HSE06 run on BeSSe2Zn2 (11-20) in P3m1, #156, film 9.5 angstroms in thickness finished: electron affinity = 3.07 eV
vdW-DF run on Ag2CuSn (100) in Pmn2_1, #31, film 4.6 angstroms in thickness (remark: doubtful) finished: density of states N(E) averaged over approximately EF ± 0.2 eV = 0.499 states/eV per atom
r2SCAN run on defect stannite Ga2S4Zn (101), film 13.9 angstroms in thickness finished: electron affinity = 4.11 eV
HSE06 run on MgO3Pb (11-20) in R3c, #161, film 8.1 angstroms in thickness finished: computed VBM–CBM gap = 2.10 eV
SevenNet-0 (machine-learned potential) run on In2STe (110) in Pmn2_1, #31, film 7.8 angstroms in thickness finished: surface energy γ = 0.13 J m-2
PBE0@PBE run on OSn in Pmn2_1, #31, nanosheet, 3 layers thick finished: electron affinity = 2.72 eV [experiment: OSn (P4/nmm): electron affinity = 3.8 eV (printed film about 4 nm thick, UPS)]
SevenNet-l3i5+D3(BJ) (machine-learned potential) run on S8Sn3Zr in C2/m, #12 finished: atomic volume = 22.2 Å3/atom
PBE run on BaSrTi2O6 in P4/mmm finished: atomic volume = 12.7 Å3/atom
LDA run on GaInPSb (11-20) in P3m1, #156, film 4.2 angstroms in thickness finished: valence band maximum below the vacuum level = 5.29 eV
PBE+D3(BJ) run on Mo2S3Se in P-3m1, #164 finished: a-axis length = 3.179 Å, unit-cell parameter c = 24.48 Å
r2SCAN run on MgPt2Al in P21, (001) surface, 14.9 Å film finished: surface energy γ = 1.25 J m-2
WC run on Pt2GaSb in Pmn21, (100) surface, 3.8 Å film finished: density of states N(E) averaged over approximately EF ± 0.2 eV = 0.634 states/eV per atom